Task: estimate the DFT (PBEsol) result for rhombohedral Al3CuIr3 in R3m (under biaxial strain of -1.2% in the (10-10) plane).
Answer: volume 13.8 Å³/atom